ZrPtSe2Te2 (Pm) was studied in PBE+D3(BJ), where its mean interlayer d-spacing equals 5.854 Å.

Within PBE+D3(BJ), NbWS3Se (C2/m) is found to have a mean interlayer d-spacing of 6.079 Å.

Within r2SCAN+D3(BJ), alpha-As2Te3 (C2/m, no. 12) is found to have a mean interlayer d-spacing of 7.251 Å.

Sn2S3Se (C2/m, no. 12) was studied in r2SCAN+D3(BJ), where its mean interlayer d-spacing equals 6.023 Å.

In5GaSe4S2 (Cm, no. 8) was studied in PBE+D3(BJ), where its mean interlayer d-spacing equals 8.203 Å.

Within PBE+D3(BJ), Bi2O2ClBr (P21/m, no. 11) is found to have a mean interlayer d-spacing of 7.737 Å.

Within rev-vdW-DF2, molybdomenite (PbSeO3) is found to have a mean interlayer d-spacing of 4.177 Å.

ZrSnS2Se2 (P2/m, no. 10) was studied in PBE+D3(BJ), where its mean interlayer d-spacing equals 5.893 Å.

Within rev-vdW-DF2, Pt3S2Se4 (C2/m, no. 12) is found to have a mean interlayer d-spacing of 5.076 Å.

NbSnS4 (P2/m, no. 10) was studied in PBE+D3(BJ), where its mean interlayer d-spacing equals 5.590 Å.

Sb2SeTe2 (Pm, no. 6) was studied in PBE+D3(BJ), where its mean interlayer d-spacing equals 9.790 Å.

TiSn2SSe5 (Cm, no. 8) was studied in PBE+D3(BJ), where its mean interlayer d-spacing equals 5.817 Å.

MgZnCl4 (P2/m, no. 10) was studied in PBE+D3(BJ), where its mean interlayer d-spacing equals 5.831 Å.

Within r2SCAN+D3(BJ), WMoSe4 (C2/m, no. 12) is found to have a mean interlayer d-spacing of 6.516 Å.

MnCo2O6 (C2/m, no. 12) was studied in PBE+D3(BJ), where its mean interlayer d-spacing equals 4.458 Å.

Ga3Te2Se (Cm) was studied in PBE+D3(BJ), where its mean interlayer d-spacing equals 7.220 Å.

Within rev-vdW-DF2, NiP2SnSe6 (C2, no. 5) is found to have a mean interlayer d-spacing of 6.615 Å.

Within PBE+D3(BJ), Sc2Bi2As3I3 (C2/m, no. 12) is found to have a mean interlayer d-spacing of 9.623 Å.

Within PBE+D3(BJ), Hf3TaSe8 (C2/m, no. 12) is found to have a mean interlayer d-spacing of 6.086 Å.

WMoS2Se2 (Pm) was studied in r2SCAN+D3(BJ), where its mean interlayer d-spacing equals 6.393 Å.

monoclinic InSe was studied in PBE+D3(BJ), where its mean interlayer d-spacing equals 4.204 Å.

Hf2VS4Se2 (Cm) was studied in PBE+D3(BJ), where its mean interlayer d-spacing equals 5.798 Å.

Within r2SCAN+D3(BJ), MoReS4 (C2/m, no. 12) is found to have a mean interlayer d-spacing of 6.130 Å.

Within PBE+D3(BJ), ZrTiSe4 (P2/m, no. 10) is found to have a mean interlayer d-spacing of 5.926 Å.